Calculated properties

| compound | space group | case | method | result |
|---|---|---|---|---|
| ZrLaBa2O6 | C2/m | -1.6% [010] uniaxial strain | optB88-vdW | electronic density of states near the Fermi level (within about 0.2 eV) 1.073 states/eV per atom |
| Sn2Si7C | R3m | +1.5% (0001) biaxial strain | OFR2 | electronic density of states near the Fermi level (within about 0.2 eV) 0.070 states/eV per atom |
| Pd4NbHf | Pmmm | - | HSE | electronic density of states near the Fermi level (within about 0.2 eV) 0.292 states/eV per atom |
| CdSbAs | P3m1 | - | rev-vdW-DF2 | electronic density of states near the Fermi level (within about 0.2 eV) 0.399 states/eV per atom; Fermi velocity averaged over the Fermi surface 7.631 10⁵ m/s; arithmetic mean of the Voigt and Reuss shear moduli 18.73 GPa; polycrystalline Young's modulus (Hill) 48.42 GPa; stiffness matrix element C11 70.28 GPa; stiffness matrix element C12 16.85 GPa |
| LaYCu2 | Amm2 | on the lattice of LaYPd2 | r²SCAN | electronic density of states near the Fermi level (within about 0.2 eV) 0.807 states/eV per atom; Fermi velocity averaged over the Fermi surface 2.943 10⁵ m/s; isotropically averaged Drude plasma energy 3.253 eV; mean ρ0 × λ over crystal directions 17.80 10⁻¹⁶ Ω m² |
| PtMoHf2 | P4/mmm | - | r2SCAN+SOC | electronic density of states near the Fermi level (within about 0.2 eV) 0.683 states/eV per atom; Fermi velocity averaged over the Fermi surface 4.113 10⁵ m/s |
| AlB3P2As2 | P3m1 | -1% (0001) biaxial strain | revTPSS | electronic density of states near the Fermi level (within about 0.2 eV) 0.193 states/eV per atom |
| Hf3C2P | P-3m1 | - | r2SCAN+D3(BJ)-ATM | electronic density of states near the Fermi level (within about 0.2 eV) 0.178 states/eV per atom |
| SnCoLa3 | Pm-3m | +1.6% (111) biaxial strain | GGA-PBEsol | electronic density of states near the Fermi level (within about 0.2 eV) 0.774 states/eV per atom; energy relative to the unstrained structure 4.783 meV per atom; average in-plane stress (tensile positive) 1.660 GPa |
| Ni2S | Cmcm | lattice fixed to that of Ni2Se | HSEsol | electronic density of states near the Fermi level (within about 0.2 eV) 0.497 states/eV per atom |
| SnGa2Sr3Si | Imm2 | - | r²SCAN | electronic density of states near the Fermi level (within about 0.2 eV) 0.277 states/eV per atom |
| Au2LaCaAs2 | P-3m1 | - | DFT-LDA | electronic density of states near the Fermi level (within about 0.2 eV) 0.406 states/eV per atom |
| ordered Sn0.375Si0.125Ge0.5 | R3m | - | GGA-PBEsol | electronic density of states near the Fermi level (within about 0.2 eV) 0.147 states/eV per atom |
| Sc4PAs3 | Cmmm | +3% uniaxial strain along [010] | HSE | electronic density of states near the Fermi level (within about 0.2 eV) 0.078 states/eV per atom; energy relative to the unstrained structure 9.773 meV per atom; σ (uniaxial, tension positive) 4.967 GPa |
| CrB-type zirconium monosilicide | - | - | DFT-LDA | electronic density of states near the Fermi level (within about 0.2 eV) 0.290 states/eV per atom |
| La2Zn3Al | Cm | on the lattice of Y2Zn3Al | HSE | electronic density of states near the Fermi level (within about 0.2 eV) 0.561 states/eV per atom |